Computed values

Calculations on the SnCd3Na2O6 (102) surface (#70) with DFT (r2SCAN) yield a surface energy γ of 0.82 J m-2.
With DFT (r2SCAN), we obtain for NbTiCa2O6 (#14) a G of 99 GPa and a tensile modulus of 252 GPa.
With DFT (r2SCAN), we obtain for Al7MgSc3Ge (#47) a G of 67 GPa and a tensile modulus of 160 GPa.
Calculations on RuInGa2 (Pmn21) (temperature: 300, bands: hse06, carriers: holes, doping: 19) with r²SCAN's bands fitted to HSE06's (with spin-orbit coupling) yield a band-gap energy of the bands employed, from HSE06 with spin-orbit coupling (SOC) of 0.69 eV.
Calculations on CuTmO2 (#166) with r²SCAN+U yield a volume per atom of 14.6 Å³/atom.
Calculations on Cu2CdGeSe3S (Cm) with hybrid DFT (HSE06) yield a calculated direct gap E_g^dir of 1.02 eV.
With DFT (r2SCAN), we obtain for the Hf3LiN4 (110) surface (#221) a surface energy γ of 1.82 J m-2.
With r²SCAN+U, we obtain for Al2VO4 (Imma) an enthalpy of formation of -2.99 eV atom⁻¹.
Calculations on ZrBa2TeO6 (#225) with DFT (r2SCAN) yield a calculated Kane parameter E_p for the transition across the lowest direct bandgap of 0.68 eV.
Calculations on Ta2ThCaO8 (#5) with DFT-PBEsol yield a crystallographic density D_x of 8.27 g/cc.
Calculations on NiBaO2 (#63) with r²SCAN+U+rVV10 yield an enthalpy of formation of -2.01 eV atom⁻¹.
Calculations on In3AgPd2Ti3Li2 (#44) with HSEsol yield an enthalpy of formation of -0.39 eV atom⁻¹.